First-principles data

| Compound | Symmetry | Case | Functional | Remark | Result |
|---|---|---|---|---|---|
| HfTiNi2Si2 (hafnium titanium nickel silicide) | No. 160 | neutral Ni-site vacancy (V_Ni) (next to 3 Hf, 4 Si and 1 Ti), 24 atoms per supercell, pure elements as reference | DFT (r2SCAN) | - | formation energy E_f 1.69 eV |
| Ca2Ni3P4 | P-4m2 | neutral Ca vacancy, 36-atom cell | DFT (LDA) | - | density of states within about 0.4 eV of the Fermi energy 0.551 states/eV per atom |
| InGaAsSb | No. 8 | (010) slab, 4.3 Å thick film | DFT (LDA) | doubtful: it includes the strain energy of another functional's geometry | surface energy per unit area 0.49 J m-2 |
| Sr-Y-Ag-Zn compound Sr9YAg4Zn2 | No. 8 | intermediate defect pair | hybrid DFT (HSE06) | - | density of states within about 0.4 eV of the Fermi energy 0.706 states/eV per atom |
| Mn-Fe-Sn compound Mn2FeSn | No. 63 | - | PET-OMat-S (machine-learned potential) | - | bulk elastic modulus 70 GPa |
| La8Ge5Bi | No. 82 | Ga dopant on a Ge site (Ga_Ge) (site 1 of 2), substitution level 1/10 | DFT (r2SCAN) | - | cell length a 9.496 angstrom; unit-cell parameter c 9.469 angstrom; average distance from the impurity site to the 8 nearest atoms 3.275 angstrom; change in average atomic volume 0.237 % |
| Fe-Ir compound Fe4Ir | No. 87 | - | DFT (r2SCAN) | - | net spin moment 2.34 μB/atom |
| Hf5Ge3 (hafnium germanide) | No. 193 | Ni dopant on a Ge site (Ni_Ge), substitution level 1/12 | hybrid DFT (HSE06) | - | density of states within about 0.4 eV of the Fermi energy 0.395 states/eV per atom |
| Ba-Sr-Ca compound Ba5Sr4Ca4 | No. 2 | neutral Ba-site vacancy (V_Ba) (site 1 of 3), 26 atoms per supercell, pure elements as reference | hybrid DFT (HSE06) | doubtful: it includes the strain energy of another functional's geometry | formation energy E_f 0.89 eV |
| ordered InP0.8Sb0.2 | - | (010)-oriented film, ~11 Å thick ({110} of the parent cubic lattice), outermost P replaced by N | DFT (PBEsol) | - | average nearest-neighbor distance 2.351 angstrom; vertical distance between the top and bottom atoms 7.579 angstrom; distance from a substituent to the closest unsubstituted atom of the slab 2.124 angstrom |
| WMo3Se2Te6 | Cm | neutral W-on-Mo antisite (site 2 of 3), 24-atom cell, from the pure elements | DFT (LDA) | doubtful: it includes the strain energy of another functional's geometry | formation energy E_f 0.59 eV |
| In6Ga2TeSe7 | - | 2D slab | MS1 | doubtful | ionization potential (IP) 5.89 eV |
| CsSn2Br5 (cesium tin bromide) | No. 69 | neutral Br-site vacancy (V_Br) (4-fold site), cell size N_atoms = 32 | hybrid DFT (HSE06) | - | theoretical HOMO-LUMO gap 0.000 eV; maximum spin magnetic moment on a single atom 0.165 μ_B |
| ordered AlAs0.6Sb0.4 | No. 160 | - | DFT (PBEsol) | - | hole conductivity effective mass (directional harmonic mean) 0.217 m_0 |
| V-Cd-Ir compound V8CdIr7 | No. 12 | far configuration | hybrid DFT (HSE06) | doubtful: it includes the strain energy of another functional's geometry | pair binding energy (negative = bound) 0.784 eV |
| Ca2CdSbBr3 | P4/mmm | - | DFT (PBEsol) | - | density of states within about 0.4 eV of the Fermi energy 0.174 states/eV per atom; isotropic shear modulus μ (Hill approximation) 18.17 GPa; Young's modulus (Voigt–Reuss–Hill average) 46.43 GPa; Poisson's ratio (Voigt–Reuss–Hill average) 0.278; polycrystalline longitudinal sound velocity 3.710 km/s; transverse acoustic velocity vT in polycrystalline form 2.058 km/s |
| Y6BSe3S2 | No. 12 | (010) slab, 5.9 Å thick film | DFT (r2SCAN) | - | WF 2.58 eV |
| RbK7H2Cl2Br4 | No. 8 | - | DFT (LDA) | - | theoretical energy gap 3.47 eV |
| BaPdGe (barium palladium germanide) | No. 198 | (110) slab, 14.3 Å thick film | DFT (r2SCAN) | - | average nearest-neighbor distance 2.667 angstrom; film thickness (nucleus to nucleus) 13.72 angstrom; shortest nearest-neighbor distance 2.401 angstrom |
| MnAsS4 | C2/m | sheet, 1 layer | DFT (LDA) | - | WF 5.86 eV |
| BaIr2BAs | I4mm | (100) surface, 11.9 Å film | r2SCAN+SOC | - | WF 3.66 eV |
| Y6C2PS3 | C2/m | (010) surface, 11.3 Å film | vdW-DF2 | doubtful: it includes the strain energy of another functional's geometry | surface energy per unit area 1.77 J m-2 |
| Ca-Sc-Pt-Al compound CaScPt2Al | No. 119 | (100) slab, 8.3 Å thick film | HSEsol | doubtful: it includes the strain energy of another functional's geometry | surface energy per unit area 1.25 J m-2 |
| TiTaN (titanium tantalum nitride) | No. 156 | - | HISS | - | density of states within about 0.4 eV of the Fermi energy 0.217 states/eV per atom |
| wolframite-type ScNbO4 | No. 13 | Mo dopant on a Nb site (Mo_Nb), substitution level 1/4 | DFT (r2SCAN) | doubtful | maximum spin magnetic moment on a single atom 0.534 μ_B |
| LaMoO4 | C2/c | - | DFT (r2SCAN) | - | cell length a 7.207 angstrom; unit-cell edge length b 11.57 angstrom; unit-cell parameter c 5.151 angstrom |
| BaThSb2 (barium thorium antimonide) | No. 166 | - | DFT (PBEsol) | - | cell length a 4.615 angstrom; unit-cell parameter c 23.60 angstrom; mass density 7.014 g cm⁻³; average nearest-neighbor distance 3.244 angstrom; shortest nearest-neighbor distance 3.170 angstrom |
| BaCu2O4 (barium copper oxide) | No. 88 | Cl dopant on an O site (Cl_O), substitution level 1/16 | hybrid DFT (HSE06) | - | theoretical HOMO-LUMO gap 1.326 eV; net spin magnetic moment per cell 1 μ_B; maximum spin magnetic moment on a single atom 0.604 μ_B |
| CaNiCN | No. 129 | - | DFT (r2SCAN) | - | cell length a 3.441 angstrom; unit-cell parameter c 7.422 angstrom; mass density 4.715 g cm⁻³; average nearest-neighbor distance 1.789 angstrom; shortest nearest-neighbor distance 1.325 angstrom |
| Sc3In3Al2N8 (scandium indium aluminum nitride) | No. 156 | neutral In-on-Al antisite defect (In_Al) (site 2 of 2), 32 atoms per supercell, pure elements as reference | DFT (PBEsol) | - | formation energy E_f 3.06 eV |
| Au-Cu-Al compound Au7CuAl2 | No. 139 | - | DFT (PBEsol) | - | E_f -0.18 eV per atom |
| Cr2MnZnF8 | C2/m | (100) surface, 6.8 Å film | HISS | not the ground state | ionization potential (IP) 4.86 eV |